Calculated properties

Q: What does DFT (r2SCAN) give for the (001) surface of LaAgTiO4 (space group P4/nmm) (ending in Ag over O, from the bulk band edges)?
A: The ionization potential is 5.69 eV.

Q: What does hybrid DFT (HSE06) give for the (10-11) apatite-type Ba2La3Si3O12F surface (terminated by a half layer of O, with a half layer of La, O, a half layer of O and Si beneath, from the bulk band edges)?
A: The ionization potential is 6.40 eV.

Task: estimate the DFT (r2SCAN) result for the (100) SnB4S7 surface (space group Pmn21) (SnS-terminated, with BS2 beneath, from the bulk band edges).
Answer: ionization potential 5.34 eV

Q: What does hybrid DFT (HSE06) give for the (11-1) AgGaSeS surface (space group Cc) (Ag-terminated, with S beneath, from the bulk band edges)?
A: The ionization potential is 6.09 eV.